DFT results

crystal, case, theory, remark, result
gas-phase dissociative ionization e⁻ + ZnMe2(PMe3) → ZnMe2⁺ + PMe3 + 2 e⁻, -, PBE0-D3(BJ)//ωB97X-D3(BJ), not checked against measurements, 0 K thermochemical limit for the reaction 9.15 eV
cyclic adsorbate cyclo[CH(CH3)CH2CH2CH2CH2] on a Rh(211) slab, -, rev-vdW-DF2, this method missed its lab check, chemisorption or physisorption energy (negative if bound) -0.84 eV; energy of formation from CH4(g) and H2(g) 3.16 eV
a free-standing (112) film of 8 cation layers cut from tetragonal (P42/nmc) ZrO2, "indexed on a 3.6 × 3.6 × 5.2 Å cell, bare", LDA on r2SCAN+rVV10 geometries, not checked against measurements, E_rel of the parent crystal (reference: bulk monoclinic P21/c) 54.7 meV per cation
clean TiN (100) facet, "reaction MeSH → CH3S* + H* (by C-H scission, with the H going to the surface's N; MeSH = methanethiol), 1.16 nm² cell", RPBE//r2SCAN+rVV10, r2SCAN+rVV10 missed its lab check on barriers, activation barrier from the adsorbed state 1.44 eV; transition-state energy relative to the separated reactants 1.40 eV
H_i in a-In-Ga-Zn-O (In:Ga:Zn = 4:1:1), "mean over sites, Fermi level at the conduction band minimum, against ½H2", DD-PBE0, "a learned potential made the glass; not checked against measurements; some of its traps are shallow in r2SCAN, and may ionise in a larger cell", formation energy of the defect in the -1 charge state 0.49 eV
ethylenediamine-mediated aqueous Si–N bond hydrolysis in the Si(OH)3-NH2 cluster model of SiN_x, "3 further explicit waters, etchant at 1 mol/L, associative path", B3LYP-D4/C-PCM, this method missed its lab check; ωB97M-V's Si-N barriers are far below those from measured etch rates, ΔG(lower → upper point) at T = 25 °C using the barrier-determining pair from ωB97M-V 32.8 kJ/mol
OH-terminated monoclinic HfO2(001) (7.6 bridging OH nm⁻²), "band of the O-H stretch of OH bonded to two Hf (one mode per cell) at the reacting site after the step O-H* + HfCl4 → O-HfCl3* + HCl, 1.1 nm² cell", r2SCAN+rVV10, not checked against measurements; the product may have lower forms, IR band intensity per simulation cell (electric field along the surface normal) 29 km/mol
hydrogen-terminated Si(001)-2×1 surface, "reaction H* + H* → H2(g) (recombinative desorption) with one atom from each of two neighbouring top atoms that aren't dimerised (GeH-H and GeH-H), 2.36 nm² cell", transition-state theory on RPBE//r2SCAN+rVV10, r2SCAN+rVV10 missed its lab check on barriers; a lower path may exist, log10 k (k in s⁻¹) at 400 °C 1.1; log10 k (k in s⁻¹) at 600 °C 4.4; log10 k (k in s⁻¹) at 800 °C 6.5; log10 k (k in s⁻¹) at 1000 °C 8.0